With r2SCAN+rVV10, we obtain for NbV3Te8 in No. 8 a magnitude of m_s(V) with SOC of 1.69 μB.
With r²SCAN, we obtain for Sc2CrIr5B2 in P4/mbm a magnitude of m_s(Cr) with SOC of 2.74 μB.
Calculations on Fr4RhO4 in C2/m with r2SCAN+rVV10 yield a magnitude of m_s(Rh) with SOC of 1.32 μB and a magnitude of m_s(O) with SOC of 0.29 μB.
With r²SCAN, we obtain for Cr2Rh6Ir in No. 12 a magnitude of m_s(Cr) with SOC of 2.65 μB, a magnitude of m_s(Rh) with SOC of 0.40 μB, a magnitude of m_s(Ir) with SOC of 0.38 μB and a total spin magnetic moment with spin-orbit coupling of 2.93 μB per formula unit.
Calculations on Li3NpO4 in No. 139 with r²SCAN yield a magnitude of m_s(Np) with SOC of 1.59 μB.
With r²SCAN, we obtain for VW2Ru5B2 in No. 127 a magnitude of m_s(V) with SOC of 0.64 μB.
With r²SCAN, we obtain for Hf2FeIr9 in No. 123 a magnitude of m_s(Fe) with SOC of 3.25 μB and a total spin magnetic moment with spin-orbit coupling of 3.14 μB per formula unit.
Calculations on Eu2YTaO6 in No. 14 with r²SCAN yield a magnitude of m_s(Eu) with SOC of 6.64 μB.